orthorhombic ZrTiO4 in Pmn21, (100) surface plane, film 5.8 angstroms in thickness by PBEsol -> electron affinity 3.44 eV
orthorhombic CaI2 in Pnnm, (001) surface plane, film 11.4 angstroms in thickness by PBEsol -> ionization potential 5.95 eV
monoclinic NiFe in C2/m, (001) surface plane, film 4.3 angstroms in thickness by vdW-DF-C09 -> net magnetic moment 1.79 μB per atom
tetragonal ZrVC2 in P4/mmm, P(C) center (next to 4 V and 2 Zr), 1-in-16 replacement by r2SCAN (remark: doubtful: it includes the strain energy of another functional's geometry) -> substitution energy -0.04 eV
hexagonal AgAl in P-6m2, (11-20) surface plane, film 6.0 angstroms in thickness by PET-OMat-S (machine-learned potential) -> surface energy 0.78 J/m²
MoTe2, V(Mo)^× center in a sheet, 36-atom simulation cell by PBEsol (remark: doubtful: the moment doesn't fit the electron count, so bands are partly filled on this k-mesh) -> net spin moment of the cell 0.555 μB, largest spin moment on one atom 0.040 μB
monoclinic Ba2LaTaO6 in C2/m, V(O)^× center (4-fold site), 30-atom simulation cell by PBEsol -> mean outward shift of the defect site's first shell of neighbours 0.024 Å, largest shift of a host atom 0.134 Å
wurtzite GaP in P63mc, (10-10) surface plane, film 9.9 angstroms in thickness by HSE06@PBE -> electron affinity 3.53 eV [experiment: GaP (F-43m): electron affinity = 4 eV (300 K)]